With r2SCAN meta-GGA, we obtain for a neutral Pt antisite on the Cu site (PtCu) in HfPt$_6$Cu (P4/mmm, tetragonal) (32-atom supercell) a near-Fermi-level density of states (DOS, window half-width ≈ 0.4 eV) of 0.775 states/eV per atom.

With LAK, we obtain for a neutral Ta-site vacancy (VTa) in Ti$_2$TaRu$_4$Al (R3m, rhombohedral) (32-atom supercell) a near-Fermi-level density of states (DOS, window half-width ≈ 0.4 eV) of 0.461 states/eV per atom.

Calculations on TiMnAl$_2$ (P4/mmm, tetragonal) with HSE06 hybrid DFT yield a near-Fermi-level density of states (DOS, window half-width ≈ 0.4 eV) of 0.377 states/eV per atom, a spin polarisation near the Fermi level of -39.02 % and a largest single-site spin moment (m$_{max}$) of 3.866 μB.

Calculations on an Au-on-Pd substitution (AuPd) (next to 8 Pd and 4 Sn) in Pd$_2$AgSn (P4/mmm, tetragonal) (site fraction 1/16) with SG4 yield a near-Fermi-level density of states (DOS, window half-width ≈ 0.4 eV) of 0.500 states/eV per atom.

With HSE06 hybrid DFT, we obtain for a neutral Zr antisite on the Mo site (ZrMo) (14-fold site) in ZrTa$_5$Mo$_6$ (C2/m, monoclinic) (24-atom supercell) a near-Fermi-level density of states (DOS, window half-width ≈ 0.4 eV) of 0.765 states/eV per atom.

Calculations on Pb substituting for Sb (next to 1 Au, 2 Pd and 1 Sb) in Pd3AuSb8 (R-3) (1 in 16) with r2SCAN meta-GGA yield a near-Fermi-level density of states (DOS, window half-width ≈ 0.4 eV) of 0.335 states/eV per atom.

With HSE06+D3(BJ), we obtain for a Sc-on-Hf substitution (ScHf) in HfSn$_3$S$_7$Te (P3m1, trigonal) (site fraction 1/4) a near-Fermi-level density of states (DOS, window half-width ≈ 0.4 eV) of 0.110 states/eV per atom.

Calculations on a neutral Ge antisite on the vanadium site (Ge$_\text{V}$) (6-fold site) in V$_5$GaGe$_2$ (C2/c, monoclinic) (32-atom supercell) with SG4 yield a near-Fermi-level density of states (DOS, window half-width ≈ 0.4 eV) of 0.831 states/eV per atom.

Calculations on a Cu-on-Pt substitution (CuPt) in IrPtGe (F$\bar{4}$3m, cubic) (site fraction 1/8) with rVV10 yield a near-Fermi-level density of states (DOS, window half-width ≈ 0.4 eV) of 0.335 states/eV per atom.

Calculations on neutral interstitial O (O$_\text{i}$) in Ge$_3$Si$_7$C$_2$ (P3m1, trigonal) (36-atom supercell) with DFT (PBEsol) (remark: doubtful: the cells may differ in a second way, such as a distortion that only some of them made, so their differences needn't come from the stated change) yield a near-Fermi-level density of states (DOS, window half-width ≈ 0.4 eV) of 0.128 states/eV per atom.

Calculations on a Ga-on-Mo substitution (GaMo) in A15 Mo$_3$Ir (site fraction 1/24) with DFT (PBEsol) yield a near-Fermi-level density of states (DOS, window half-width ≈ 0.4 eV) of 1.009 states/eV per atom.

Calculations on a neutral Cu-site vacancy (VCu) (next to 6 Cu and 6 Pt) in Pt$_2$Cu$_3$ (P4$_2$/m, tetragonal) (40-atom supercell) with HISS yield a near-Fermi-level density of states (DOS, window half-width ≈ 0.4 eV) of 0.325 states/eV per atom.

Calculations on CaPd$_2$Sb (Pnma, orthorhombic) with r2SCAN meta-GGA yield a near-Fermi-level density of states (DOS, window half-width ≈ 0.4 eV) of 0.307 states/eV per atom.

With DFT (PBEsol), we obtain for TiIr$_2$In (P4/mmm, tetragonal) a near-Fermi-level density of states (DOS, window half-width ≈ 0.4 eV) of 0.458 states/eV per atom.

Calculations on a neutral Al-site vacancy (VAl) in NbRh$_2$Al (P4/mmm, tetragonal) (32-atom supercell) with r2SCAN meta-GGA yield a near-Fermi-level density of states (DOS, window half-width ≈ 0.4 eV) of 0.618 states/eV per atom.

With HSE06 hybrid DFT, we obtain for a neutral Ba vacancy in BaCaZn2Ga2 (P-3m1) (24-atom cell) a near-Fermi-level density of states (DOS, window half-width ≈ 0.4 eV) of 0.391 states/eV per atom.

With r²SCAN+SOC, we obtain for a neutral Zn-site vacancy (VZn) in BaZnAl$_3$ (I4mm, tetragonal) (45-atom supercell) a near-Fermi-level density of states (DOS, window half-width ≈ 0.4 eV) of 0.347 states/eV per atom.

With DFT (PBEsol), we obtain for Fe$_3$CoPtNi$_5$ (Pm, monoclinic) a near-Fermi-level density of states (DOS, window half-width ≈ 0.4 eV) of 0.971 states/eV per atom, a spin polarisation near the Fermi level of -48.22 %, a largest single-site spin moment (m$_{max}$) of 2.696 μB and a ΔH$_{mix}$ relative to Fe$_3$Pt$_2$Ni$_5$ (P2/m) and Fe$_3$Co$_2$Ni$_5$ (P2/m) of 6.408 meV atom⁻¹.

With DFT (PBEsol), we obtain for Ga3B15P17O (P31m) a near-Fermi-level density of states (DOS, window half-width ≈ 0.4 eV) of 0.096 states/eV per atom.

Calculations on a Sn-on-Al substitution (SnAl) (15-fold site) in Nb$_3$CrAl$_2$C$_2$ (P3m1, trigonal) (site fraction 1/8) with HISS yield a near-Fermi-level density of states (DOS, window half-width ≈ 0.4 eV) of 0.283 states/eV per atom.

With HSE06 hybrid DFT, we obtain for a neutral Sr-on-Al antisite in SrLa2AlO (P4/mmm) (30-atom cell) a near-Fermi-level density of states (DOS, window half-width ≈ 0.4 eV) of 0.552 states/eV per atom.

Calculations on a neutral Ti-on-Ta antisite in Ti6Ta2Mo (P-3) (27-atom cell) with MS-PBEl yield a near-Fermi-level density of states (DOS, window half-width ≈ 0.4 eV) of 1.101 states/eV per atom.

Calculations on a Ga-on-Si substitution (GaSi) in BaPdSi (P2$_1$3, cubic) (site fraction 1/8) with r2SCAN meta-GGA yield a near-Fermi-level density of states (DOS, window half-width ≈ 0.4 eV) of 0.388 states/eV per atom.

Calculations on dhcp Al with WC yield a near-Fermi-level density of states (DOS, window half-width ≈ 0.4 eV) of 0.388 states/eV per atom.

With rev-vdW-DF2, we obtain for a Pt-on-Au substitution (PtAu) in BaAuGe (P2$_1$3, cubic) (x_Pt = 25%) a near-Fermi-level density of states (DOS, window half-width ≈ 0.4 eV) of 0.482 states/eV per atom.

With r2SCAN meta-GGA, we obtain for Ca3ZnAl3Ge2 (P-62m) a near-Fermi-level density of states (DOS, window half-width ≈ 0.4 eV) of 0.293 states/eV per atom.

Calculations on a neutral Ag-site vacancy (VAg) (site 1 of 2) in MgAg$_6$Bi (P$\bar{6}$m2, hexagonal) (24-atom supercell) with vdW-DF-cx yield a near-Fermi-level density of states (DOS, window half-width ≈ 0.4 eV) of 0.343 states/eV per atom.

Calculations on ZrV$_3$Mo$_2$Ge$_4$ (Amm2, orthorhombic) with DFT (PBEsol) yield a near-Fermi-level density of states (DOS, window half-width ≈ 0.4 eV) of 0.825 states/eV per atom, a Hill-averaged shear modulus G$_H$ of 91.17 GPa, an isotropic Young's modulus in the Voigt–Reuss–Hill (VRH) scheme of 234.5 GPa, an ω$_{max}$(Γ) of the simulation cell of 325.4 1/cm, a ΔH$_{mix}$ relative to V$_2$MoGe$_2$ (P4/mbm) and Zr$_2$MoGe$_2$ (P4/mbm) of 46.64 meV atom⁻¹ and a Poisson's ratio ν$_H$ in the Hill approximation of 0.286.

With BEEF-vdW, we obtain for a neutral Pd antisite on the Ru site (Pd$_\text{Ru}$) in V$_6$RuPd (Pm$\bar{3}$, cubic) (32-atom supercell) a near-Fermi-level density of states (DOS, window half-width ≈ 0.4 eV) of 1.092 states/eV per atom.

With HSE06 hybrid DFT, we obtain for Sc3SnN2 (P63/mmc) a near-Fermi-level density of states (DOS, window half-width ≈ 0.4 eV) of 0.194 states/eV per atom.

Calculations on Bi substituting for As in Pa3As4 (I-43d) (1 in 16) with DFT (PBEsol) yield a near-Fermi-level density of states (DOS, window half-width ≈ 0.4 eV) of 1.664 states/eV per atom.

Calculations on La$_2$AlSi (Pmc2$_1$, orthorhombic) with HSEsol yield a near-Fermi-level density of states (DOS, window half-width ≈ 0.4 eV) of 0.711 states/eV per atom.